First-principles data

Calculations on an unsupported (001) film with a thickness of 2.95 nm, made of niobium arsenide NbAs in I41md (20 atomic layers, unlike faces with the top one Nb-terminated, with 8.3 H atoms/nm² adsorbed in an ordered layer on the top face) with PBEsol on rescaled r²SCAN geometries (remark: not checked against measurements) yield an adsorption energy per H atom relative to ½ H2 (negative = bound, no ZPE) of -0.91 eV.